Within HSE06 on r²SCAN geometries, a Ga atom (bonded to 4 O at 1.84 to 1.87 Å) in amorphous Ga-Zn-O with Ga:Zn = 1:1 (defect-free, quenched sample 1) (remark: such values missed their lab check; a learned potential made the glass) is found to have a C_Q(⁷¹Ga) of 13.1 MHz.

a single Ir adatom at a close-packed step of fcc Co(100) was studied in transition-state theory on RPBE (remark: the same calculation in r2SCAN+rVV10 missed its lab check on barriers; the adatom is metastable, as it's lower once it enters or rearranges the surface), where its single-path rate of adatom descent at the step via the hopping mechanism at 25 °C equals 7.2e-13 s⁻¹, its single-path rate of adatom descent at the step via the hopping mechanism at 100 °C equals 5.9e-08 s⁻¹, its single-path rate of adatom descent at the step via the hopping mechanism at 250 °C equals 0.024 s⁻¹ and its single-path rate of adatom descent at the step via the hopping mechanism at 400 °C equals 31 s⁻¹.

Within transition-state theory on ωB97M-V//r²SCAN+rVV10, the etch step NF3(g) → 2 F (each on 1 Hf) + NF (on 1 O) (NF3 breaking its N-F bond) on clean amorphous HfO₂ surface (1.19 nm² cell) (remark: not checked against measurements; one patch of a glass that a learned potential made) is found to have a log10 of the rate per empty site in s⁻¹ for gas-phase reactant at 1 Torr crossing the barrier at 250 °C of 3.5, a log10 of the rate per empty site in s⁻¹ for gas-phase reactant at 1 Torr crossing the barrier at 600 °C of 2.9, a log10(k/s⁻¹) from the adsorbed state at 25 °C of 7.3, a log10(k/s⁻¹) from the adsorbed state at 250 °C of 9.6 and a log10(k/s⁻¹) from the adsorbed state at 600 °C of 10.8.

Within PBEsol on rescaled r²SCAN geometries, oxygen trapped by the aluminum vacancy in purple gold in Fm3̄m, cubic (O next to 3 Al, one Au atom moved from its own site to a site of Al, including the vacancy's formation, O taken from H2O with release of H2, removed Al referred to the pure element) (remark: not checked against measurements) is found to have an E_sol (no ZPE) of 1.77 eV and an E_sol incl. r2SCAN ZPE of 1.54 eV.

Zn and Nb co-doped wurtzite GaN (8.33% and 4.17% of cation sites, respectively) (stress-free, one quasi-random Ga42Zn4Nb2N48 cell) was studied in HSE (remark: the same calculation in r2SCAN+rVV10 missed its lab check), where its basal-plane high-frequency permittivity ε∞,11, 3 ∥ c equals 5.29 and its ion-clamped dielectric constant parallel to c equals 5.44.

the reaction Ni(dmap)2* → Ni(CH3N(CH3)CH2C(CH3)O)(dmap)* + H* on Ni-terminated δ-Ni2Si(100) (axes b < a < c) (dmap: 1-dimethylamino-2-propoxide) was studied in rev-vdW-DF2 (remark: this method missed its lab check; the barrier may be too low, as DFT didn't follow the whole path), where its energy barrier for the surface reaction from the adsorbed initial state equals 1.15 eV and its Ea,app (from the gas-phase reactant) equals -1.49 eV.

An O atom (bonded to 1 In, 1 Ga and 1 Zn; 3.14 Å from the defect) at an O vacancy (charge 0; the missing O was bonded to 2 In and 1 Ga; nearest metals Ga at 1.5 Å, In at 1.8 Å, Zn at 3.2 Å, In at 3.3 Å and Zn at 3.4 Å) in amorphous oxide with a metal composition of In:Ga:Zn = 5:1:6 was studied in r²SCAN (remark: such values missed their lab check; a learned potential made the glass; includes a lasting rearrangement of the glass), where its ¹⁷O NMR quadrupolar coupling parameter C_Q equals 3.01 MHz and its ηQ equals 0.37.

outward diffusion of H at the Al/Ir-terminated IrAl(110) surface (2.0 H atoms/nm², from its most stable site 2.15 to 4.3 Å deep to that up to 2.15 Å deep) was studied in r²SCAN+rVV10 on rescaled rev-vdW-DF2 geometries (remark: not checked against measurements), where its overall energy barrier without zero-point correction equals 0.28 eV.

wurtzite AlN containing 8.33 at.% boron relative to total cations ((0001) film at -3% biaxial strain, one quasi-random Al44B4N48 cell, single domain) was studied in LDA (remark: not checked against measurements), where its piezoelectric tensor element e33 equals 0.95 C/m², its piezoelectric tensor element e31 equals -0.81 C/m², its piezoelectric tensor element e15 equals -0.56 C/m² and its e31,f equals -1.06 C/m².

Within detailed balance with unit sticking on r²SCAN+rVV10//rev-vdW-DF2, SiH3OCH(CH2N(CH3)2)(CH3) adsorbed on Ni/Si-terminated NiSi(111) (remark: the same calculation in rev-vdW-DF2 missed its lab check on binding energies; some starts fell apart, so it may be short-lived) is found to have a log10 of the rate constant for desorption in s⁻¹ at 200 °C of 5.0, a log10 of the rate constant for desorption in s⁻¹ at 300 °C of 7.2 and a log10 of the rate constant for desorption in s⁻¹ at 400 °C of 8.8.

The reaction Al-N + H2 → Al-H + H-N of one molecule with one Al-N bond in AlN (amorphous) (at one 1.9 Å bond picked as typical, with the attacked Al bonded to 4 N, and the leaving N to 4 Al at angles of 112°, 116° and 121° to the bond) was studied in transition-state theory on r²SCAN+rVV10 (remark: not checked against measurements; a learned potential made the glass; may be several orders of magnitude too high; the search is unsure in glasses with a metal; the attacked bond doesn't fully break; no tunnelling or back reaction), where its intrinsic rate constant at 25 °C with the molecule in place at the bond (log10 of the value in s⁻¹) equals -6.2 and its log10 of the reaction rate per bond in s⁻¹ at 25 °C, in equilibrium with the gas at 1 bar equals -34.4.

The etch step *OH + *OH → *O + H2O(g) (H2O forming from OH and a neighbouring OH; once the site has reacted with 2 HCl) on adsorbate-free NiO(100) (1.38 nm² cell) was studied in ωB97M-V//r²SCAN+rVV10 (remark: not checked against measurements; no Hubbard U; other bonds change too; the initial surface may have a lower form), where its reaction energy (to separated products), optimal site found equals 1.27 eV.

Within r²SCAN+rVV10//PBE0-D3(BJ), the gas-phase reaction (CH3)3CNH2 → CH3C(CH2)CH3 + NH3 (remark: the same calculation in ωB97M-V missed its lab check on main-group barriers) is found to have a single-step activation enthalpy at 298 K of 276.5 kJ mol⁻¹.

the asymmetric (5̄ 3̄ 4)/(3̄ 2 1) boundary between θ-CuAl₂ grains misoriented by 31° with oxygen in interstitial boundary sites (site ranked 1 of 88 from the most stable by a learned potential, 0.91 solute atoms per nm²) was studied in r²SCAN, where its min. O-Al interatomic distance, d_min equals 1.79 Å and its V_Voronoi(O solute) equals 12.4 Å3.

Within r²SCAN, a Ga atom (bonded to 4 O; 3.11 Å from the defect) at an O vacancy (charge 0; the missing O was bonded to 2 In and 1 Zn; nearest metals In at 1.8 Å, Zn at 2.1 Å, In at 2.5 Å, Ga at 3.1 Å and Ga at 3.6 Å) in low-density a-InGaZnO₄ model with ρ = 5.24 g·cm⁻³ (remark: not checked against measurements; a learned potential made the glass; with the core hole its sign may differ) is found to have a Ga 1s binding energy shift without final-state effects, relative to the Ga average in the defect-free film of -0.45 eV and a ΔEB(Ga 1s, initial state) with respect to the same site in the defect-free cell of 0.18 eV.

Within harmonic transition-state theory on r²SCAN+rVV10//rev-vdW-DF2, the dissociation of adsorbed CH₃O into adsorbed CH₃ and O on Cu(111) (remark: the same calculation in rev-vdW-DF2 missed its lab check on barriers) is found to have a log10(kf/s⁻¹) at 200 °C of -6.3, a log10(kf/s⁻¹) at 300 °C of -2.9, a log10(kf/s⁻¹) at 400 °C of -0.6 and a log₁₀(k_−1/s⁻¹), reverse step, per site with θ = 1 for each reacting adsorbate, T = 300 °C of 0.0.

Within r²SCAN, a Ga atom (neighbours O at 1.82, 1.84, 1.86 and 2.19 Å; nearest metal Ga at 2.90 Å; 2.09 Å from the defect) at an O vacancy (charge +1; the missing O was bonded to 3 Ga; nearest metals Ga at 1.9 Å, Ga at 2.1 Å, Ga at 2.3 Å, Ga at 3.3 Å and In at 3.4 Å) in amorphous In-Ga oxide (In:Ga = 1:1) (remark: not checked against measurements; a learned potential made the glass; the structure isn't a minimum in HSE06; it may ionize in a larger cell; this method's Ga and In couplings were 30 to 70% too small in two measured radicals; the isotropic part lacks core polarization; this form is never the stable one in HSE06) is found to have an A_iso(⁶⁹Ga) of 288 MHz, a ⁶⁹Ga principal hyperfine coupling (smallest in magnitude) of 273 MHz, a principal ⁶⁹Ga hyperfine coupling constant of intermediate magnitude of 274 MHz and a largest-magnitude principal component of the gallium-69 hyperfine interaction of 315 MHz.

An N atom (in a molecule with no bond to the surface; bonded to 2 C and Sn; accepting an H bond from O) of intact adsorbed Sn(NMe2)4 on amorphous SiO₂ with 4.1 OH groups/nm² (coverage 0.69 per nm²) was studied in PBEsol ΔSCF on r²SCAN+rVV10 geometries (remark: its lab check passed, but had no case like this; one small patch, and a learned potential made the glass; the surface is metastable, as it has a lower form; at best metastable, as a reacted form is lower), where its N 1s core ionization energy (relative to the vacuum level of the surface with no adsorbate, calibrated using one experimental peak) equals 404.84 eV.

rutile TiO₂ with 2 Ti replaced by Sc and 2 by Ta in a supercell of 8 formula units (lowest arrangement found, stress-free, space group Ima2, the ideal rutile cell's axes a ≤ b, single domain at 0 K and fixed strain) was studied in GGA-PBEsol (remark: the same calculation in r2SCAN+rVV10 missed its lab check; a very soft mode makes the permittivity uncertain along one axis; functionals disagree on whether it's polar; the cell is polar, so this may be a frozen ferroelectric's response; undoped rutile TiO2 comes out much too soft), where its lowest principal value of the static dielectric constant κ equals 33.2, its intermediate principal component of the diagonalized static dielectric tensor equals 71.1 and its largest eigenvalue of the static dielectric tensor equals 740.

Within rev-vdW-DF2, In substituting for Sn in free-standing monolayer 1T-SnS₂ (remark: the same atoms are lower as another defect; such values missed their lab check) is found to have a trap level Et − Ev (1+/2+) of -0.69 eV, a trap depth Ec − Et (1+/2+) of 2.17 eV and a (+2/+1) transition level referenced to vacuum of -7.63 eV.

the gas-phase abstraction CuI + H → Cu + HI was studied in PW6B95-D3(BJ)//ωB97X-D3(BJ) (remark: the same calculation in ωB97M-V missed its lab check on activation energies; the saddle lies below the separated products), where its H(TS) − H(separated reactants) at 298 K on the doublet (S = 1/2) surface equals -54.8 kJ mol⁻¹.

Within HSE06-D3(BJ)//r²SCAN+rVV10, the etch step (*Ge)SiF3 + F(g) → *Ge• + SiF4(g) (F• breaking the last Si-Ge back bond, from the Si side; once the site has reacted with 2 F2; Ge in place of three of the site's Si neighbours) on Si(100) 2×1 with both atoms of every dimer bearing one F (1.18 nm² cell) (remark: not checked against measurements) is found to have a ΔE_rxn (separated reactants → separated products) of -4.24 eV, a reaction energy before product desorption, relative to the separated reactants of -4.68 eV and a desorption energy (E_des) of the gas-phase product of 0.44 eV.

Within RPBE, an O interstitial defect (Oᵢ) in nickel in Fm3̄m, cubic (ferromagnetic, under 1 bar of O2, if no compound forms) (remark: this method missed its lab check on heats of solution) is found to have a base-10 logarithm of the solid solubility of oxygen at 100 °C in atoms per matrix atom of -16.5, a base-10 logarithm of the solid solubility of oxygen at 400 °C in atoms per matrix atom of -11.2 and a base-10 logarithm of the solid solubility of oxygen at 800 °C in atoms per matrix atom of -8.7.

Within HSE06 on r²SCAN geometries, the perfect dislocation of pure screw character in germanium in Fd3̄m, cubic (Burgers vector 1/2⟨110⟩, line along ⟨110⟩, lowest core structure found, dipole array with cores 20 Å apart) (remark: this method missed its lab check; the cell has little or no gap, so it may not be converged) is found to have a highest occupied level relative to the bulk VBM (bulk band gap 0.77 eV) of 0.13 eV and a lowest empty electronic level referenced to the bulk Ev (Eg,bulk = 0.77 eV) of 0.48 eV.